Experiment gives Si (Fd-3m) a longitudinal speed of sound of 8430 m/s, or 8.43 km/s and a transverse speed of sound of 5.35 km/s (298 K, isotropic average from elastic moduli). Experiment gives Si (cubic, Fd-3m) a Poisson's ratio of 0.28. Experiment gives Si (phase not stated) a Debye temperature of 647 K (elastic-limit (low-temperature) value, semiconducting phase). When hexagonal diamond Si is calculated with PET-OMat-S (machine-learned potential), the elastic stiffness coefficient c44 is 54.62 GPa, the ν_H is 0.220, the polycrystalline longitudinal elastic wave velocity v_l is 8.791 km/s, the transverse acoustic velocity v_T in polycrystalline form is 5.268 km/s and the elastic Debye temperature θ_D is 634.8 K. When a (1 0 0)-oriented surface of In2AlAs2Sb (Imm2) (d_slab = 6.5 Å) is calculated with SCAN (remark: doubtful: it includes the strain energy of another functional's geometry), the surface energy σ is 0.61 J/m^2. We ran SCAN on Pt7PdGeSi7 (Pm) and found that its DOS near E_F (about ±0.4 eV) is 0.253 states/eV per atom. When a (1 0 0)-oriented surface of BaAl4 (I4/mmm) (d_slab = 9.1 Å) is calculated with PBEsol, the DOS near E_F (about ±0.2 eV) is 0.494 states/eV per atom.